{"formula": "orthorhombic Cs₂RbInP₂", "sg": "Ibam, orthorhombic", "case": "Cs antisite on the Rb site, under the most favorable growth conditions for the defect", "xc": "r²SCAN+rVV10 with HSE06 band edges", "energy of defect formation with the Fermi level at the gap centre [eV]": 0.05}